Calculations on chalcopyrite copper gallium telluride (I4̄2d) (temperature: 300, grain: 2) with Boltzmann equation in r2SCAN+rVV10 yield an average lattice thermal conductivity at 300 K from the Boltzmann transport equation with r2SCAN of 13.19 W/(m·K), a smallest eigenvalue of the κ_L tensor at 300 K (r2SCAN-BTE) of 13.19 W/(m·K), a ratio of κ_L in the most conductive direction to that in the least conductive at 300 K (Boltzmann transport, r²SCAN) of 1.00, a ⟨Γ/ω⟩ (phonon BTE, r2SCAN, 300 K) of 0.98 %, a Wigner coherence term as a fraction of the total lattice thermal conductivity at 300 K (r2SCAN, Boltzmann transport) of 1.20 % and an isotropically averaged lattice contribution to the thermal conductivity at 300 K for a crystallite size of 2 nm (Boltzmann equation, r2SCAN functional) of 0.652 W/(m·K). When it is measured, the thermal conductivity is 0.064 W/(cm K) (chalcopyrite).
Calculations on Sr₃AlO₄F (I4/mcm) with Boltzmann equation in r2SCAN yield an average lattice thermal conductivity at 300 K from the Boltzmann transport equation with r2SCAN of 1.87 W/(m·K), a smallest eigenvalue of the κ_L tensor at 300 K (r2SCAN-BTE) of 1.77 W/(m·K), a ratio of κ_L in the most conductive direction to that in the least conductive at 300 K (Boltzmann transport, r²SCAN) of 1.09, a ⟨Γ/ω⟩ (phonon BTE, r2SCAN, 300 K) of 5.56 % and a Wigner coherence term as a fraction of the total lattice thermal conductivity at 300 K (r2SCAN, Boltzmann transport) of 25.77 %.
Calculations on Cd₃Te₂S (Cc) (temperature: 300) with Boltzmann equation in r2SCAN yield an average lattice thermal conductivity at 300 K from the Boltzmann transport equation with r2SCAN of 3.65 W/(m·K), a smallest eigenvalue of the κ_L tensor at 300 K (r2SCAN-BTE) of 3.47 W/(m·K), a ratio of κ_L in the most conductive direction to that in the least conductive at 300 K (Boltzmann transport, r²SCAN) of 1.12, a ⟨Γ/ω⟩ (phonon BTE, r2SCAN, 300 K) of 2.06 % and a Wigner coherence term as a fraction of the total lattice thermal conductivity at 300 K (r2SCAN, Boltzmann transport) of 2.96 %.
With Boltzmann equation in r2SCAN, we obtain for ordered Ba₀.₈Sr₀.₂O (R3̄m) (temperature: 300) an average lattice thermal conductivity at 300 K from the Boltzmann transport equation with r2SCAN of 2.56 W/(m·K), a lattice thermal conductivity along the least conductive direction at 300 K (r2SCAN) of 2.48 W/(m·K), a r2SCAN anisotropy ratio (max/min) of the lattice thermal conductivity κ_L at 300 K of 1.04, a r2SCAN average phonon linewidth-to-frequency ratio at 300 K of 7.5 % and a Wigner coherence term as a fraction of the total lattice thermal conductivity at 300 K (r2SCAN, Boltzmann transport) of 16.46 %.
Calculations on Zn₂GeS₄ (I4̄2m) (temperature: 300) with Boltzmann equation in r2SCAN yield an average lattice thermal conductivity at 300 K from the Boltzmann transport equation with r2SCAN of 12.53 W/(m·K), a lattice thermal conductivity along the least conductive direction at 300 K (r2SCAN) of 10.4 W/(m·K), a ratio of κ_L in the most conductive direction to that in the least conductive at 300 K (Boltzmann transport, r²SCAN) of 1.61, a ⟨Γ/ω⟩ (phonon BTE, r2SCAN, 300 K) of 1.36 % and a Wigner coherence term as a fraction of the total lattice thermal conductivity at 300 K (r2SCAN, Boltzmann transport) of 0.65 %.
Calculations on Mg2InSbO6 (R3) (temperature: 300, grain: 20) with Boltzmann equation in r2SCAN yield an average lattice thermal conductivity at 300 K from the Boltzmann transport equation with r2SCAN of 10.31 W/(m·K), a smallest eigenvalue of the κ_L tensor at 300 K (r2SCAN-BTE) of 10.20 W/(m·K), a ratio of κ_L in the most conductive direction to that in the least conductive at 300 K (Boltzmann transport, r²SCAN) of 1.03, a ⟨Γ/ω⟩ (phonon BTE, r2SCAN, 300 K) of 1.30 %, a Wigner coherence term as a fraction of the total lattice thermal conductivity at 300 K (r2SCAN, Boltzmann transport) of 2.00 % and a r2SCAN orientationally averaged lattice thermal conductivity κ_lat for 20 nm grains at 300 K of 2.93 W/(m·K).
With Boltzmann equation in r2SCAN, we obtain for Sc2TeS2 (Fddd) (temperature: 300) an average lattice thermal conductivity at 300 K from the Boltzmann transport equation with r2SCAN of 4.36 W/(m·K), a smallest eigenvalue of the κ_L tensor at 300 K (r2SCAN-BTE) of 3.38 W/(m·K), a ratio of κ_L in the most conductive direction to that in the least conductive at 300 K (Boltzmann transport, r²SCAN) of 1.45, a r2SCAN average phonon linewidth-to-frequency ratio at 300 K of 1.6 % and a Wigner coherence term as a fraction of the total lattice thermal conductivity at 300 K (r2SCAN, Boltzmann transport) of 6.63 %.
With Boltzmann equation in r2SCAN+rVV10, we obtain for Bi₂In₂Se₅ (R3m) (temperature: 300, grain: 20) an average lattice thermal conductivity at 300 K from the Boltzmann transport equation with r2SCAN of 2.92 W/(m·K), a ⟨Γ/ω⟩ (phonon BTE, r2SCAN, 300 K) of 2.16 %, a Wigner coherence term as a fraction of the total lattice thermal conductivity at 300 K (r2SCAN, Boltzmann transport) of 3.68 % and a r²SCAN+rVV10 κ_l,avg at T = 300 K and grain size d = 20 nm of 1.226 W/(m·K).
With Boltzmann equation in r2SCAN, we obtain for AgCuZnSiTe₄ (I4̄) (temperature: 300) an average lattice thermal conductivity at 300 K from the Boltzmann transport equation with r2SCAN of 3.18 W/(m·K), a smallest eigenvalue of the κ_L tensor at 300 K (r2SCAN-BTE) of 2.99 W/(m·K), a ratio of κ_L in the most conductive direction to that in the least conductive at 300 K (Boltzmann transport, r²SCAN) of 1.10 and a r2SCAN average phonon linewidth-to-frequency ratio at 300 K of 2.0 %.
Calculations on rock salt yttrium arsenide (Fm3̄m) (temperature: 300, grain: 20) with Boltzmann equation in r2SCAN (remark: without scattering by electrons; metallic, and in good metals electrons carry most of the heat; the lattice part leaves out scattering by electrons, so may be too high) yield an average lattice thermal conductivity at 300 K from the Boltzmann transport equation with r2SCAN of 38.26 W/(m·K), a smallest eigenvalue of the κ_L tensor at 300 K (r2SCAN-BTE) of 38.26 W/(m·K), a ratio of κ_L in the most conductive direction to that in the least conductive at 300 K (Boltzmann transport, r²SCAN) of 1.00 and a r2SCAN orientationally averaged lattice thermal conductivity κ_lat for 20 nm grains at 300 K of 9.36 W/(m·K).
Calculations on kesterite Cu2ZnGeS4 (I-4) (temperature: 300) with Boltzmann equation in r2SCAN yield an average lattice thermal conductivity at 300 K from the Boltzmann transport equation with r2SCAN of 8.24 W/(m·K), a smallest eigenvalue of the κ_L tensor at 300 K (r2SCAN-BTE) of 8.24 W/(m·K), a ratio of κ_L in the most conductive direction to that in the least conductive at 300 K (Boltzmann transport, r²SCAN) of 1.00, a ⟨Γ/ω⟩ (phonon BTE, r2SCAN, 300 K) of 2.86 % and a Wigner coherence term as a fraction of the total lattice thermal conductivity at 300 K (r2SCAN, Boltzmann transport) of 1.71 %.
Calculations on ordered Mg₀.₂₅Cd₀.₂₅Zn₀.₅Te (I4̄) (temperature: 300) with Boltzmann equation in r2SCAN+rVV10 yield an average lattice thermal conductivity at 300 K from the Boltzmann transport equation with r2SCAN of 6.76 W/(m·K), a lattice thermal conductivity along the least conductive direction at 300 K (dispersion-corrected r2SCAN) of 6.53 W/(m·K), a ratio of κ_L in the most conductive direction to that in the least conductive at 300 K (Boltzmann transport, r²SCAN) of 1.05, a ⟨Γ/ω⟩ (phonon BTE, r2SCAN, 300 K) of 1.13 % and a Wigner coherence term as a fraction of the total lattice thermal conductivity at 300 K (r2SCAN, Boltzmann transport) of 1.10 %.
With Boltzmann equation in r2SCAN+rVV10, we obtain for ScInTe₃ (R3m) (temperature: 300, grain: 1) an average lattice thermal conductivity at 300 K from the Boltzmann transport equation with r2SCAN of 4.40 W/(m·K), a smallest eigenvalue of the κ_L tensor at 300 K (r2SCAN-BTE) of 1.47 W/(m·K), a ratio of κ_L in the most conductive direction to that in the least conductive at 300 K (Boltzmann transport, r²SCAN) of 3.99, a ⟨Γ/ω⟩ (phonon BTE, r2SCAN, 300 K) of 1.23 %, a Wigner coherence term as a fraction of the total lattice thermal conductivity at 300 K (r2SCAN, Boltzmann transport) of 0.90 % and an isotropically averaged lattice contribution to the thermal conductivity at 300 K for a crystallite size of 1 nm (Boltzmann equation, r2SCAN functional) of 0.269 W/(m·K).
Calculations on kesterite-type copper magnesium tin sulfide (temperature: 300) with Boltzmann equation in r2SCAN+rVV10 yield an average lattice thermal conductivity at 300 K from the Boltzmann transport equation with r2SCAN of 6.76 W/(m·K), a lattice thermal conductivity along the least conductive direction at 300 K (dispersion-corrected r2SCAN) of 6.37 W/(m·K), a r2SCAN+rVV10 anisotropy ratio (max/min) of the lattice thermal conductivity at 300 K of 1.09, a mode-averaged phonon linewidth normalized by frequency at 300 K in r2SCAN with van der Waals corrections of 3.2 % and a Wigner coherence term as a fraction of the total lattice thermal conductivity at 300 K (r2SCAN, Boltzmann transport) of 2.12 %.
With Boltzmann equation in r2SCAN, we obtain for Al₂SiTe (I4̄2d) an average lattice thermal conductivity at 300 K from the Boltzmann transport equation with r2SCAN of 15.74 W/(m·K), a smallest eigenvalue of the κ_L tensor at 300 K (r2SCAN-BTE) of 14.81 W/(m·K), a ratio of κ_L in the most conductive direction to that in the least conductive at 300 K (Boltzmann transport, r²SCAN) of 1.09, a ⟨Γ/ω⟩ (phonon BTE, r2SCAN, 300 K) of 0.67 % and a Wigner coherence term as a fraction of the total lattice thermal conductivity at 300 K (r2SCAN, Boltzmann transport) of 0.67 %.
Calculations on GaAl₂P₃ (Imm2) (temperature: 300) with Boltzmann equation in r2SCAN yield an average lattice thermal conductivity at 300 K from the Boltzmann transport equation with r2SCAN of 45.62 W/(m·K), a lattice thermal conductivity along the least conductive direction at 300 K (r2SCAN) of 40.19 W/(m·K), a r2SCAN anisotropy ratio (max/min) of the lattice thermal conductivity κ_L at 300 K of 1.36, a r2SCAN average phonon linewidth-to-frequency ratio at 300 K of 0.4 % and a Wigner coherence term as a fraction of the total lattice thermal conductivity at 300 K (r2SCAN, Boltzmann transport) of 0.00 %.
With Boltzmann equation in r2SCAN, we obtain for AgZnGaTe₃ (C222₁) (temperature: 300) an average lattice thermal conductivity at 300 K from the Boltzmann transport equation with r2SCAN of 2.83 W/(m·K), a lattice thermal conductivity along the least conductive direction at 300 K (r2SCAN) of 2.42 W/(m·K), a r2SCAN anisotropy ratio (max/min) of the lattice thermal conductivity κ_L at 300 K of 1.32, a r2SCAN average phonon linewidth-to-frequency ratio at 300 K of 2.0 % and a Wigner coherence term as a fraction of the total lattice thermal conductivity at 300 K (r2SCAN, Boltzmann transport) of 3.81 %.
With Boltzmann equation in r2SCAN, we obtain for chalcopyrite AgAlS2 (I-42d) (temperature: 300) an average lattice thermal conductivity at 300 K from the Boltzmann transport equation with r2SCAN of 1.13 W/(m·K), a smallest eigenvalue of the κ_L tensor at 300 K (r2SCAN-BTE) of 1.08 W/(m·K), a ratio of κ_L in the most conductive direction to that in the least conductive at 300 K (Boltzmann transport, r²SCAN) of 1.06, a ⟨Γ/ω⟩ (phonon BTE, r2SCAN, 300 K) of 4.21 % and a Wigner coherence term as a fraction of the total lattice thermal conductivity at 300 K (r2SCAN, Boltzmann transport) of 15.23 %.
With Boltzmann equation in r2SCAN, we obtain for Mg₂ZnTe₃ (Cmc2₁) (temperature: 300, grain: 50) an average lattice thermal conductivity at 300 K from the Boltzmann transport equation with r2SCAN of 10.14 W/(m·K), a smallest eigenvalue of the κ_L tensor at 300 K (r2SCAN-BTE) of 9.20 W/(m·K), a ratio of κ_L in the most conductive direction to that in the least conductive at 300 K (Boltzmann transport, r²SCAN) of 1.24, a ⟨Γ/ω⟩ (phonon BTE, r2SCAN, 300 K) of 0.99 %, a Wigner coherence term as a fraction of the total lattice thermal conductivity at 300 K (r2SCAN, Boltzmann transport) of 0.80 % and a r2SCAN orientationally averaged lattice thermal conductivity κ_lat for 50 nm grains at 300 K of 3.1 W/(m·K).
Calculations on Cd2ZnS3 (Cmc21) (temperature: 300) with Boltzmann equation in r2SCAN+rVV10 yield an average lattice thermal conductivity at 300 K from the Boltzmann transport equation with r2SCAN of 7.97 W/(m·K), a smallest eigenvalue of the κ_L tensor at 300 K (r2SCAN-BTE) of 7.50 W/(m·K), a ratio of κ_L in the most conductive direction to that in the least conductive at 300 K (Boltzmann transport, r²SCAN) of 1.13 and a mode-averaged phonon linewidth normalized by frequency at 300 K in r2SCAN with van der Waals corrections of 0.9 %.
With Boltzmann equation in r2SCAN, we obtain for Ruddlesden–Popper Sr₃Sn₂O₇ (Cmc2₁) (temperature: 300) an average lattice thermal conductivity at 300 K from the Boltzmann transport equation with r2SCAN of 2.50 W/(m·K), a smallest eigenvalue of the κ_L tensor at 300 K (r2SCAN-BTE) of 2.09 W/(m·K), a ratio of κ_L in the most conductive direction to that in the least conductive at 300 K (Boltzmann transport, r²SCAN) of 1.38, a r2SCAN average phonon linewidth-to-frequency ratio at 300 K of 3.6 % and a wave-like tunneling fraction of the lattice thermal conductivity at 300 K calculated with r2SCAN of 22.66 %.
With Boltzmann equation in r2SCAN+rVV10, we obtain for Zn₃Te₂Se (Imm2) (temperature: 300) an average lattice thermal conductivity at 300 K from the Boltzmann transport equation with r2SCAN of 11.85 W/(m·K), a smallest eigenvalue of the κ_L tensor at 300 K (r2SCAN-BTE) of 11.44 W/(m·K), a ratio of κ_L in the most conductive direction to that in the least conductive at 300 K (Boltzmann transport, r²SCAN) of 1.07, a ⟨Γ/ω⟩ (phonon BTE, r2SCAN, 300 K) of 0.97 % and a Wigner coherence term as a fraction of the total lattice thermal conductivity at 300 K (r2SCAN, Boltzmann transport) of 0.78 %.
Calculations on ordered Cd₀.₈Zn₀.₂Te (I4̄) (temperature: 300) with Boltzmann equation in r2SCAN+rVV10 yield an average lattice thermal conductivity at 300 K from the Boltzmann transport equation with r2SCAN of 4.12 W/(m·K), a smallest eigenvalue of the κ_L tensor at 300 K (r2SCAN-BTE) of 3.64 W/(m·K), a ratio of κ_L in the most conductive direction to that in the least conductive at 300 K (Boltzmann transport, r²SCAN) of 1.20, a ⟨Γ/ω⟩ (phonon BTE, r2SCAN, 300 K) of 2.14 % and a Wigner coherence term as a fraction of the total lattice thermal conductivity at 300 K (r2SCAN, Boltzmann transport) of 2.80 %.
With Boltzmann equation in r2SCAN+rVV10, we obtain for ZnGa₄Sb₄Te (R3m) (temperature: 300, grain: 20) an average lattice thermal conductivity at 300 K from the Boltzmann transport equation with r2SCAN of 17.91 W/(m·K), a smallest eigenvalue of the κ_L tensor at 300 K (r2SCAN-BTE) of 15.39 W/(m·K), a ratio of κ_L in the most conductive direction to that in the least conductive at 300 K (Boltzmann transport, r²SCAN) of 1.25, a ⟨Γ/ω⟩ (phonon BTE, r2SCAN, 300 K) of 0.60 %, a Wigner coherence term as a fraction of the total lattice thermal conductivity at 300 K (r2SCAN, Boltzmann transport) of 0.66 % and a r²SCAN+rVV10 κ_l,avg at T = 300 K and grain size d = 20 nm of 3.41 W/(m·K).